PET-MAD-S 1.6+D3(BJ) (machine-learned potential) gives ordered Sc$_{0.625}$In$_{0.375}$N in Cmm2, no. 35 a Hill-averaged shear modulus G$_{H}$ of 130.2 GPa, a Hill Young's modulus E$_{H}$ of 321.2 GPa, a highest Γ-point phonon frequency of the simulation cell of 633.0 1/cm, a polycrystalline Poisson's ratio ν (Hill average) of 0.233, a v$_{L}$ (polycrystal) of 7.853 km s⁻¹ and a transverse wave speed c$_{T}$ in a polycrystalline solid of 4.633 km s⁻¹.
DFT (r2SCAN) predicts that the (111) surface of Mo in Im-3m (8.1 Å film) has a vacuum work function of 4.04 eV. In experiments on it, the work function is 4.3 eV (single crystal, (111) face, thermionic emission).
SevenNet-0 (machine-learned potential) gives In$_{3}$PAs$_{2}$ in C222$_{1}$, no. 20 a lowest Γ-point phonon frequency excluding acoustic modes (imaginary reported as negative) of 53.23 1/cm.
PBE+D3(BJ) predicts that a neutral W-on-Nb antisite (WNb) in WNbSe$_{4}$ in Pmmn, no. 59 (supercell size: 24 atoms) has a mean outward NN displacement Δr around the defect of -0.033 Å and a maximum host-atom displacement Δr$_{max}$ of 0.051 Å.
PBE+D3(BJ) predicts that an atomically thin sheet of SnNbSeS$_{3}$ in Pm, no. 6 (1L) has a cleavage energy E$_{cl}$ of 0.40 J/m².
DFT (r2SCAN) gives a (010) slab of ordered Sc$_{0.8}$In$_{0.2}$N in Immm, no. 71 (6.8 Å thick film) an electron affinity χ of 2.82 eV.
MACE-MPA-0 (machine-learned potential) gives SnCdCu$_{2}$ in P$\bar{6}$m2, no. 187 an elastic modulus C$_{44}$ of 25.84 GPa, a polycrystalline Poisson's ratio ν (Hill average) of 0.394, a v$_{L}$ (polycrystal) of 3.367 km s⁻¹, a transverse wave speed c$_{T}$ in a polycrystalline solid of 1.407 km s⁻¹ and a Θ$_{D}$ (elastic) of 176.8 K.
AIREBO (force field) predicts that a neutral C self-interstitial (C$_{i}$) in rhombohedral graphite (carbon) (32-atom cell, μ$_{i}$ = μ$_{i}$(pure element)) (remark: doubtful: it includes the strain energy of another functional's geometry) has a ΔE$_{f}$ of 5.86 eV.
DFT (PBE) gives a (110) slab of anatase titanium dioxide (5.3 Å thick film) a valence band maximum below the vacuum level of 7.22 eV. Experimentally, TiO2 (anatase, I41/amd) has an ionisation energy of 7.3 eV (valence band maximum relative to vacuum).
DFT (r2SCAN) gives a (010) slab of cadmium metavanadate (CdV$_{2}$O$_{6}$) in C2/m, no. 12 (7.2 Å thick film) an average nearest-neighbor distance of 1.744 Å, a film thickness measured between the outermost atomic centers of 6.035 Å and a minimum atomic pair distance r$_{min}$ of 1.637 Å.
DFT (PBEsol) gives a (11$\bar{2}$0) slab of hexagonal molybdenum phosphide (4.9 Å thick film) a vacuum work function of 4.81 eV.
r²SCAN+D3(BJ) predicts that the (001) surface of SrSi2 in P4132 (4.9 Å film) has an E$_{surf}$ of 1.04 J/m².
DFT (PBE) gives Re replacing Cr (ReCr) in chromium disilicide (CrSi$_{2}$) in I4/mmm, no. 139 (1/9 substitution) an electronic density of states near the Fermi level (within about 0.4 eV) of 0.161 states/eV per atom.
DFT (PBE) predicts that a (010) slab of ordered Ge$_{0.5}$Si$_{0.5}$O$_{2}$ in Cmmm, no. 65 (15.3 Å thick film) (remark: doubtful: it includes the strain energy of another functional's geometry) has an E$_{surf}$ of 0.91 J/m².
DFT (PBEsol) gives a (111) slab of ordered Mg$_{0.75}$Cd$_{0.25}$ in Pm$\bar{3}$m, no. 221 (7.6 Å thick film) an average nearest-neighbor distance of 3.103 Å, a film thickness measured between the outermost atomic centers of 5.285 Å and a minimum atomic pair distance r$_{min}$ of 3.092 Å.
AM05 gives a (11$\bar{2}$0) slab of Cu$_{3}$AgPt in R3m, no. 160 (4.1 Å thick film) an electronic density of states near the Fermi level (within about 0.2 eV) of 0.634 states/eV per atom.
r²SCAN+rVV10 predicts that SnGe$_{2}$Si$_{3}$C$_{6}$ in P$\bar{6}$2m, no. 189 (remark: doubtful: the cell and its end members may not have kept one structure) has a ΔE$_{mix}$ vs. P$\bar{6}$m2 GeSiC$_{2}$ and P$\bar{6}$m2 SnSiC$_{2}$ of -31.69 meV/atom.
DFT (PBE) gives the (110) surface of zinc-blende ZnS in F-43m (3.9 Å film) an average nearest-neighbor distance of 2.266 Å, a film thickness measured between the outermost atomic centers of 2.211 Å and a minimum atomic pair distance r$_{min}$ of 2.266 Å.
DFT (LDA) gives a neutral Al vacancy (VAl) in wurtzite aluminum nitride in P6$_{3}$mc, no. 186 (supercell size: 36 atoms) a cell spin magnetic moment of 3 μ_B and a maximum local spin moment of 0.663 μ_B.
DFT (r2SCAN) predicts that the (100) surface of LaSH in P4/nmm (8.1 Å film) has an electron affinity χ of 2.68 eV.
DFT (LDA) gives AlMg$_{4}$Sb in R$\bar{3}$m, no. 166 an electronic density of states near the Fermi level (within about 0.2 eV) of 0.190 states/eV per atom.
DFT (PBE) predicts that a (010) slab of ZrYbSi$_{2}$ in Amm2, no. 38 (6.1 Å thick film) has an average nearest-neighbor distance of 2.639 Å, a film thickness measured between the outermost atomic centers of 4.733 Å and a minimum atomic pair distance r$_{min}$ of 2.386 Å.
DFT (PBEsol) gives a (100) slab of ordered Hf$_{0.4}$Zr$_{0.6}$N in C2/m, no. 12 (4.6 Å thick film) an E$_{surf}$ of 2.88 J/m².
DFT (PBE) predicts that 2H-WSSe has a directional harmonic mean hole mass ⟨1/m$_{h}$*⟩⁻¹ of 0.731 mₑ.
PET-OMat-S (machine-learned potential) predicts that a (100) slab of In$_{2}$GaPAs$_{2}$ in I$\bar{4}$m2, no. 119 (6.3 Å thick film) has an E$_{surf}$ of 0.54 J/m².
PBE+D3(BJ) gives a (010) slab of ordered In$_{0.25}$Al$_{0.25}$Ga$_{0.5}$P in Cm, no. 8 (5.9 Å thick film) an electron affinity χ of 4.47 eV.
DFT (LDA) predicts that Pb substituting for Hf in HfSiS in P4/nmm (under -1% of biaxial strain in the (001) plane, 1 in 8) has a substitution energy E$_{sub}$ of 5.21 eV.
DFT (PBEsol) predicts that NiAs-type scandium monotelluride has an electronic density of states near the Fermi level (within about 0.2 eV) of 0.769 states/eV per atom and a mean carrier speed at the Fermi energy of 3.462 10⁵ m/s.
DFT (r2SCAN) predicts that a (10$\bar{1}$0) slab of InSc$_{2}$N$_{3}$ in P$\bar{3}$m1, no. 164 (8.4 Å thick film) has a valence band maximum below the vacuum level of 3.74 eV.
DFT (PBE) predicts that a (11$\bar{2}$0) slab of ordered Mg$_{0.5}$Zn$_{0.5}$S$_{0.5}$Se$_{0.5}$ in R3m, no. 160 (8.1 Å thick film) has an electron affinity χ of 3.64 eV.
PET-MAD-S 1.6 (machine-learned potential) predicts that GaInCdS$_{4}$ in Ama2, no. 40 has an E$_{f}$ of -0.83 eV atom⁻¹.
DFT (LDA) gives a neutral interstitial H atom (H$_{i}$) in ordered W$_{0.25}$Mo$_{0.75}$Se$_{1.25}$Te$_{0.75}$ in P3m1, no. 156 (36-atom cell, μ$_{i}$ = μ$_{i}$(pure element)) (remark: doubtful: it includes the strain energy of another functional's geometry) a ΔE$_{f}$ of 0.57 eV.